r2SCAN+rVV10 gives the reaction Mo(PhEt)2 → Mo(PhEt)* + PhEt (Mo(PhEt)2 = bis(ethylbenzene)molybdenum) on a-Al2O3 (7.2 OH/nm²) (2.22 nm² of surface per supercell) (remark: one patch of a glass that a learned potential made; other bonds change too; the slab has a lower form) a length of the new Mo-O bond in the product of 2.33 Å.
r2SCAN+rVV10//rev-vdW-DF2 predicts that CH3CH(CH2)OH adsorbed on Rh(111) (remark: the same calculation in rev-vdW-DF2 missed its lab check; the slab's lower magnetic state isn't used) has a formation energy (against CH4(g), H2O(g) and H2(g)) of 1.88 eV.
transition-state theory on HSE06-D3(BJ)//r2SCAN+rVV10 gives the reaction AsH3(g) → AsH2* + H* (dissociative adsorption) at the two atoms of one dimer (bare Ge and bare Ge) on clean Si(001)-2×1, with its top two layers of Ge (2.36 nm² cell) (remark: r2SCAN+rVV10 missed its lab check on barriers) a log10 of the rate constant of crossing the barrier in s⁻¹ (from the adsorbed state, 800 °C) of 8.5 and a log10 of the rate constant of crossing the barrier in s⁻¹ (from the adsorbed state, 1000 °C) of 9.1.
CCSD(T)//ωB97X-D3(BJ) gives IrI(CO)2 → Ir(CO)2 + I (gas phase) (remark: not checked against measurements; includes a large, rough spin-orbit shift) a bond dissociation energy at 0 K of 2.82 eV.
PBE0-D3(BJ) on r2SCAN+rVV10 geometries predicts that the reaction Si-O + NH3 → Si-NH2 + H-O of one molecule with one Si-O bond in glassy Si2N2O (for one representative 1.64 Å Si–O bond, attacked Si coordinated by 1 O and 3 N, leaving O by 2 Si, Si–O–Si angle 114°) (remark: the same calculation in r2SCAN+rVV10 missed its lab check on reaction energies; a learned potential made the glass; other bonds change too; the attacked bond doesn't fully break) has a reaction energy (from the free gas and the empty glass, negative if favourable) of 1.28 eV.
harmonic transition-state theory on r2SCAN+rVV10//rev-vdW-DF2 gives the reaction Ti(NH2)Br4* → Ti(HBr)(NH)Br3* on N/Ti-terminated TiN(100) (remark: the same calculation in rev-vdW-DF2 missed its lab check on barriers) a log10 of the forward rate constant in s⁻¹ (200 °C) of -0.2, a log10 of the forward rate constant in s⁻¹ (300 °C) of 2.3, a log10 of the forward rate constant in s⁻¹ (400 °C) of 4.0 and a log10 of the backward rate constant in s⁻¹ (300 °C) of 11.6.
ωB97X-D3(BJ) predicts that gaseous SiH3(NEtMe) (name: (ethylmethylamino)silane) has a zero-point energy of 3.723 eV.
r²SCAN predicts that Se on Cu's site in Cu in Fm-3m has a relaxation volume (216-site supercell) of 7.9 Å³, a distance from the defect atom to the nearest Cu atom of 2.60 Å and a Bader charge of the Se defect atom of -0.54 e.
transition-state theory on optB88-vdW//r2SCAN+rVV10 predicts that tetrakis(tert-butoxo)hafnium adsorbed on pristine C54-TiSi2(001) (A = 1.57 nm², P = 10 Pa) (remark: not checked against measurements; the slab has a lower form) has a log10 of the equilibrium fractional coverage by the intact molecule, ignoring reactions (250 °C) of 0.0.
r2SCAN on r2SCAN+rVV10 geometries predicts that a Cl atom (in Cl3HHfLaO2; bonded to Hf; one of 2 alike) of the adsorbed product of the step La-O-H* + HfCl4 → La-O-HfCl3* + HCl (earlier: LaCp3 binds at O-H and loses Cp as CpH, then H2O replaces the grafted group's Cp with OH, releasing CpH (twice)) on α-cristobalite SiO2(101) with 4.9 single silanols per nm² (coverage 0.61 per nm²) (remark: the product may have lower forms) has a Bader charge of Cl (ground state) of -0.65 e, a Bader charge of Cl (with the core hole, counting its charge) of 0.10 e, an adsorbate's gain of Bader electrons with the core hole (which overstates the charge transfer) of 0.09 and a range of the initial-state Cl 2p3/2 shifts over the like atoms (highest less lowest) of 0.15 eV.
ωB97X-D3(BJ) predicts that the transition state of the gas-phase protolysis CoCp(CO)2 + HCOOH → Co(HCOO)(CO)2 + CpH (on the singlet potential energy surface) has a Co-C distance (breaking bond) of 2.08 Å, a Co-C Mayer bond order (breaking bond) of 2.16, a H-O distance (breaking bond) of 1.54 Å, a H-O Mayer bond order (breaking bond) of 0.27, a Co-O distance (forming bond) of 2.72 Å and a Co-O Mayer bond order (forming bond) of 0.15.
r2SCAN ΔSCF on r2SCAN+rVV10 geometries predicts that a Cl atom (bonded to 3 Ru of the surface) of reacted SiHCl3 (split into Cl2Si (on O and Ru), H (on Ru) and Cl (on Ru)) on Ru(0001), with a quarter layer of O in hcp hollows (2×2) (coverage 0.99 per nm²) (remark: not checked against measurements; other products may be lower) has a core-level Cl 2p3/2 binding-energy shift (relative to Cl bonded to Si in gaseous SiHCl3, after adding the adsorbate-free surface's work function) of -2.76 eV, an initial-state part of the Cl 2p3/2 shift (relative to Cl bonded to Si in gaseous SiHCl3, after adding the adsorbate-free surface's work function) of 0.79 eV and a final-state (screening) part of the Cl 2p3/2 shift (relative to Cl bonded to Si in gaseous SiHCl3, after adding the adsorbate-free surface's work function) of -3.55 eV.
LAK with a full core hole on r2SCAN geometries predicts that an O atom (neighbours Ga at 1.91 Å (which has 5 O), In at 2.09 Å (4 O), In at 2.13 Å (5 O); 3.06 Å from the defect) at an O vacancy (charge 0; the missing O was bonded to 2 In and 1 Ga; nearest metals In at 1.8 Å, In at 2.3 Å, Ga at 3.0 Å, Ga at 3.1 Å and Ga at 3.3 Å) in amorphous In-Ga oxide (In:Ga = 1:1) (remark: such values missed their lab check; a learned potential made the glass) has a shift of the onset of the O K-edge absorption (relative to the same atom without the defect) of -0.62 eV and a shift of the centroid of the O K-edge absorption (relative to the same atom without the defect) of 0.23 eV.
B3LYP-D4/C-PCM predicts that the attack of HF(aq) that breaks the Si–N bond of Si(NHSiH3)2F-NHSiH3 (a cluster representing silicon nitride) (3 additional explicit H₂O, etchant at 1 mol L⁻¹, associative reaction path) (remark: this method missed its lab check; ωB97M-V's Si-N barriers are far below those from measured etch rates) has a Gibbs energy rise at 25 °C (between the two points that set ωB97M-V's barrier) of 56.7 kJ/mol.
r²SCAN predicts that interstitial N (N_i) in wurtzite aluminium nitride in P63mc (charge +3, atom: Al with 3 N at 1.81 Å, 2.4 Å from the defect) has a Bader charge of Al (ground state) of 2.37 e and a change in the Bader charge of Al (from the perfect crystal) of -0.03 e.
r2SCAN+rVV10 gives the reaction O-H* + Hf(OtBu)4 → O-Hf(OtBu)3* + tBuOH (Hf(OtBu)4 = tetrakis(tert-butoxo)hafnium) at a full inhibitor layer of bis(dimethylamino)dimethylsilane (bound by SiMe2(NMe2)2 + H* → SiC4H12N* + C2H7N; 1.7 per nm²), less one molecule per cell, on a-HfO2 (6.7 OH/nm²) (1.19 nm² of surface per supercell) (remark: one patch of a glass that a learned potential made) a reacting H-O distance at the transition state (shorter of two) of 1.20 Å, a reacting H-O distance at the transition state (longer of two) of 1.23 Å, a reacting Hf-O distance at the transition state (shorter of two) of 2.13 Å and a reacting Hf-O distance at the transition state (longer of two) of 2.50 Å.